DFT results

According to LDA, substitutional Nb on the Ti site (NbTi) (site 2 of 3) in TiSiC2 [P3m1] (1 out of 9) (remark: doubtful: the moment doesn't fit the electron count, so bands are partly filled on this k-mesh) has a calculated widest DOS gap near the Fermi level E_F of 0.474 eV and a calculated E_LUMO − E_HOMO of 0.000 eV.

According to PET-OMAD-S (machine-learned potential), rhenium ditelluride(110) [Pa-3] (6.9 Å thin film) has a specific surface energy of 1.15 J m⁻².